First-principles data

[r2SCAN meta-GGA] amorphous In-Ga oxide (In:Ga = 1:2), O atom (bonded to 1 In and 2 Ga; 2.59 Å from the defect) at interstitial H (charge -1; as H on metal; nearest metals Ga at 1.7 Å, Ga at 1.9 Å, In at 3.3 Å, Ga at 3.4 Å and Ga at 3.4 Å) (remark: such values missed their lab check; a learned potential made the glass; usually not the lowest form at this charge): C_Q (e²qQ/h) of ¹⁷O = 5.15 MHz, η (EFG) = 0.45
[LAK on r2SCAN geometries] amorphous In-Ga oxide (In:Ga = 1:5), O atom (bonded to 3 Ga; 3.36 Å from the defect) at an O vacancy (charge 0; the missing O was bonded to 1 In and 2 Ga; nearest metals In at 1.8 Å, Ga at 1.8 Å, Ga at 3.0 Å, Ga at 3.1 Å and Ga at 3.5 Å) (remark: such values missed their lab check; a learned potential made the glass): C_Q (e²qQ/h) of ¹⁷O = 5.61 MHz
[LAK on r2SCAN geometries] a-Ga-Zn-O (cation ratio Ga:Zn = 5:1), O atom (bonded to 3 Ga at 1.87 to 1.95 Å) (the lower in coupling of 2 such), defect-free, quenched sample 4 (remark: such values missed their lab check; a learned potential made the glass): C_Q (e²qQ/h) of ¹⁷O = 2.64 MHz
[HSE06 on r2SCAN geometries] In-Ga-Zn oxide (amorphous, 3:2:1 metal atomic ratio), O atom (bonded to 2 In, 1 Ga and 1 Zn; 3.79 Å from the defect) at interstitial H (charge +1; as a hydroxyl; nearest metals Zn at 2.4 Å, In at 2.5 Å, Zn at 2.5 Å, Ga at 2.6 Å and Zn at 2.7 Å) (remark: such values missed their lab check; a learned potential made the glass): C_Q (e²qQ/h) of ¹⁷O = -3.08 MHz
[LAK on r2SCAN geometries] amorphous In-Ga oxide (In:Ga = 2:1), O atom (bonded to 3 In and 1 Ga at 1.91 to 2.38 Å), defect-free, quenched sample 5 (remark: such values missed their lab check; a learned potential made the glass): C_Q (e²qQ/h) of ¹⁷O = -2.15 MHz
[HSE06 on r2SCAN geometries] In-Ga-Zn oxide (amorphous, 3:1:1 metal atomic ratio), O atom (bonded to 1 In and 2 Ga; 3.88 Å from the defect) at an O vacancy (charge +2; the missing O was bonded to 1 In and 2 Ga; nearest metals Ga at 2.1 Å, Ga at 2.2 Å, In at 2.8 Å, In at 3.4 Å and In at 3.5 Å) (remark: such values missed their lab check; a learned potential made the glass): C_Q (e²qQ/h) of ¹⁷O = 4.48 MHz
[r2SCAN meta-GGA] amorphous In-Ga-Zn oxide (In:Ga:Zn = 1:4:1), O atom (bonded to 3 Ga; 2.75 Å from the defect) at an O vacancy holding one H (charge -1; as H on metal; the missing O was bonded to 1 In and 2 Ga; nearest metals In at 1.8 Å, Ga at 1.8 Å, Ga at 2.4 Å, Ga at 3.2 Å and Ga at 3.3 Å) (remark: such values missed their lab check; a learned potential made the glass; metals trap two of the electrons, and in HSE06 such forms are almost never as stable as charge +1): C_Q (e²qQ/h) of ¹⁷O = 5.06 MHz, η (EFG) = 0.46
[LAK on r2SCAN geometries] In2O3 (amorphous), O atom (bonded to 4 In at 2.11 to 2.24 Å), defect-free, quenched sample 7 (remark: such values missed their lab check; a learned potential made the glass): C_Q (e²qQ/h) of ¹⁷O = -1.28 MHz
[HSE06 on r2SCAN geometries] a-In-Zn-O (cation ratio In:Zn = 2:1), O atom (bonded to 4 In; 3.72 Å from the defect) at an O vacancy (charge +2; the missing O was bonded to 3 In and 1 Zn; nearest metals Zn at 2.0 Å, In at 2.4 Å, In at 2.5 Å, In at 2.6 Å and In at 3.3 Å) (remark: such values missed their lab check; a learned potential made the glass): C_Q (e²qQ/h) of ¹⁷O = -3.45 MHz
[LAK on r2SCAN geometries] a-Ga-Zn-O (cation ratio Ga:Zn = 2:1), O atom (neighbours Ga at 1.90 Å (which has 4 O), Ga at 1.94 Å (4 O), Zn at 2.00 Å (4 O); 1.95 Å from the defect) at an O vacancy (charge +2; the missing O was bonded to 2 Ga and 1 Zn; nearest metals Zn at 1.8 Å, Ga at 2.1 Å, Ga at 2.6 Å, Zn at 3.0 Å and Ga at 3.3 Å) (remark: such values missed their lab check; a learned potential made the glass): C_Q (e²qQ/h) of ¹⁷O = 4.85 MHz, η (EFG) = 0.82
[HSE06 on r2SCAN geometries] In-Ga-Zn oxide (amorphous, 2:1:2 metal atomic ratio), O atom (bonded to 1 In and 2 Zn; 3.88 Å from the defect) at an O vacancy holding two H (charge 0; as two H on metals; the missing O was bonded to 2 In and 1 Zn; nearest metals Zn at 2.0 Å, In at 2.1 Å, Zn at 2.9 Å, In at 3.1 Å and Zn at 3.4 Å) (remark: such values missed their lab check; a learned potential made the glass; includes a lasting rearrangement of the glass): C_Q (e²qQ/h) of ¹⁷O = 4.80 MHz
[HSE06 on r2SCAN geometries] Ga2O3 (amorphous), O atom (bonded to 3 Ga; 2.75 Å from the defect) at an O vacancy (charge +2; the missing O was bonded to 3 Ga; nearest metals Ga at 1.8 Å, Ga at 2.5 Å, Ga at 2.5 Å, Ga at 2.5 Å and Ga at 3.1 Å) (remark: such values missed their lab check; a learned potential made the glass; includes a lasting rearrangement of the glass): C_Q (e²qQ/h) of ¹⁷O = 6.11 MHz
[HSE06 on r2SCAN geometries] amorphous In-Zn oxide (In:Zn = 1:1), O atom (bonded to 1 In and 3 Zn; to 1 In and 2 Zn without the defect; 3.88 Å from the defect) at interstitial H (charge -1; as a hydroxyl; nearest metals Zn at 2.3 Å, In at 2.5 Å, Zn at 2.5 Å, Zn at 2.7 Å and In at 3.0 Å) (remark: such values missed their lab check; a learned potential made the glass; it may ionize in a larger cell; metals trap two of the electrons, and in HSE06 such forms are almost never as stable as charge +1; includes a lasting rearrangement of the glass): C_Q (e²qQ/h) of ¹⁷O = -3.90 MHz
[LAK on r2SCAN geometries] In-Ga-Zn oxide (amorphous, 5:1:3 metal atomic ratio), O atom (bonded to 2 In and 1 Ga; 2.85 Å from the defect) at interstitial H (charge -1; as H on metal; nearest metals In at 2.0 Å, In at 2.0 Å, Zn at 2.6 Å, Zn at 3.0 Å and Ga at 3.2 Å) (remark: such values missed their lab check; a learned potential made the glass; usually not the lowest form at this charge; the sign means little, as η is near 1): C_Q (e²qQ/h) of ¹⁷O = -2.88 MHz
[HSE06 on r2SCAN geometries] a-In-Zn-O (cation ratio In:Zn = 5:1), O atom (bonded to 4 In; 3.50 Å from the defect) at an O vacancy (charge +2; the missing O was bonded to 4 In; nearest metals In at 1.8 Å, In at 2.4 Å, In at 2.9 Å, In at 3.0 Å and Zn at 3.2 Å) (remark: such values missed their lab check; a learned potential made the glass): C_Q (e²qQ/h) of ¹⁷O = -1.77 MHz
[LAK on r2SCAN geometries] a-Ga-Zn-O (cation ratio Ga:Zn = 1:5), O atom (bonded to 4 Zn; 2.74 Å from the defect) at an O vacancy holding one H (charge -1; as H on metal; the missing O was bonded to 4 Zn; nearest metals Zn at 1.6 Å, Zn at 1.8 Å, Zn at 1.8 Å, Zn at 2.5 Å and Zn at 3.4 Å) (remark: such values missed their lab check; a learned potential made the glass; metals trap two of the electrons, and in HSE06 such forms are almost never as stable as charge +1): C_Q (e²qQ/h) of ¹⁷O = -2.82 MHz
[HSE06 on r2SCAN geometries] In-Ga-Zn oxide (amorphous, 2:3:1 metal atomic ratio), O atom (bonded to 1 In, 2 Ga and 1 Zn; 3.59 Å from the defect) at an O vacancy (charge 0; the missing O was bonded to 1 In, 1 Ga and 1 Zn; nearest metals In at 1.8 Å, Ga at 2.0 Å, Zn at 2.2 Å, In at 3.3 Å and In at 3.5 Å) (remark: such values missed their lab check; a learned potential made the glass; includes a lasting rearrangement of the glass): C_Q (e²qQ/h) of ¹⁷O = -3.24 MHz
[HSE06 on r2SCAN geometries] a-Ga-Zn-O (cation ratio Ga:Zn = 1:1), O atom (bonded to 3 Ga and 1 Zn; 3.14 Å from the defect) at an O vacancy holding one H (charge -1; as H on metal; the missing O was bonded to 2 Ga and 1 Zn; nearest metals Ga at 1.2 Å, Ga at 1.7 Å, Zn at 2.7 Å, Ga at 3.5 Å and Zn at 3.6 Å) (remark: such values missed their lab check; a learned potential made the glass; metals trap two of the electrons; the sign means little, as η is near 1): C_Q (e²qQ/h) of ¹⁷O = 3.74 MHz
[r2SCAN meta-GGA] In-Ga-Zn oxide (amorphous, 5:1:6 metal atomic ratio), O atom (bonded to 1 In and 3 Zn; 3.29 Å from the defect) at interstitial H (charge -1; as a hydroxyl; nearest metals In at 2.6 Å, In at 2.6 Å, In at 2.6 Å, Ga at 2.7 Å and Zn at 2.9 Å) (remark: such values missed their lab check; a learned potential made the glass; it may ionize in a larger cell; metals trap two of the electrons, and in HSE06 such forms are almost never as stable as charge +1; includes a lasting rearrangement of the glass): C_Q (e²qQ/h) of ¹⁷O = 2.17 MHz, η (EFG) = 0.49
[HSE06 on r2SCAN geometries] In-Ga-Zn oxide (amorphous, 10:1:1 metal atomic ratio), O atom (bonded to 3 In; 2.84 Å from the defect) at an O vacancy (charge +2; the missing O was bonded to 4 In; nearest metals In at 2.1 Å, In at 2.4 Å, In at 2.4 Å, In at 2.7 Å and In at 3.6 Å) (remark: such values missed their lab check; a learned potential made the glass): C_Q (e²qQ/h) of ¹⁷O = 4.86 MHz
[LAK on r2SCAN geometries] a-In-Ga-O (cation ratio In:Ga = 1:1), O atom (bonded to 2 In and 1 Ga; 3.84 Å from the defect) at interstitial H (charge -1; as H on metal; nearest metals Ga at 1.5 Å, Ga at 2.6 Å, Ga at 2.9 Å, In at 2.9 Å and Ga at 3.0 Å) (remark: such values missed their lab check; a learned potential made the glass; usually not the lowest form at this charge; includes a lasting rearrangement of the glass): C_Q (e²qQ/h) of ¹⁷O = 4.78 MHz
[HSE06 on r2SCAN geometries] a-In-Zn-O (cation ratio In:Zn = 1:2), O atom (bonded to 4 Zn; 3.10 Å from the defect) at interstitial H (charge -1; as a hydroxyl; nearest metals Zn at 2.3 Å, In at 2.4 Å, Zn at 2.5 Å, Zn at 2.6 Å and In at 3.1 Å) (remark: such values missed their lab check; a learned potential made the glass; it may ionize in a larger cell; metals trap two of the electrons, and in HSE06 such forms are almost never as stable as charge +1; includes a lasting rearrangement of the glass): C_Q (e²qQ/h) of ¹⁷O = -2.71 MHz
[r2SCAN meta-GGA] a-In-Zn-O (cation ratio In:Zn = 1:3), O atom (bonded to 2 In and 1 Zn; 2.91 Å from the defect) at an O vacancy with one H 3.2 Å away (charge -1; as H on metal; the missing O was bonded to 4 Zn; the metals nearest to the vacant site are Zn at 1.5 Å, Zn at 1.6 Å, Zn at 2.0 Å, Zn at 2.7 Å and Zn at 3.2 Å) (remark: such values missed their lab check; a learned potential made the glass; it may ionize in a larger cell; metals trap two of the electrons, and in HSE06 such forms are almost never as stable as charge +1): C_Q (e²qQ/h) of ¹⁷O = 5.51 MHz, η (EFG) = 0.05
[r2SCAN meta-GGA] In-Ga-Zn oxide (amorphous, 2:1:3 metal atomic ratio), O atom (bonded to 4 Zn; 3.52 Å from the defect) at an O vacancy holding one H (charge +1; as H on metal; the missing O was bonded to 1 In and 2 Zn; nearest metals Zn at 1.8 Å, In at 2.0 Å, Zn at 2.6 Å, Zn at 3.4 Å and Zn at 3.4 Å) (remark: such values missed their lab check; a learned potential made the glass): C_Q (e²qQ/h) of ¹⁷O = -2.88 MHz, η (EFG) = 0.42